When a Ga atom (neighbours O at 1.84, 1.88, 2.01 and 2.02 Å; H at 1.67 Å; nearest metal Zn at 3.11 Å; 1.67 Å from the defect) at an O vacancy holding one H (charge -1; as H on metal; the missing O was bonded to 1 In, 1 Ga and 2 Zn; nearest metals Ga at 1.7 Å, Zn at 2.0 Å, Zn at 2.4 Å, In at 3.1 Å and Ga at 3.2 Å) in InGaZnO$_{4}$ in the amorphous state is calculated with HSE06 on r²SCAN geometries (remark: such values missed their lab check; a learned potential made the glass; it may ionize in a larger cell; metals trap two of the electrons, and in HSE06 such forms are almost never as stable as charge +1), the quadrupole interaction constant C_Q of the ⁷¹Ga nucleus is 23.3 MHz and the EFG asymmetry parameter η is 0.45.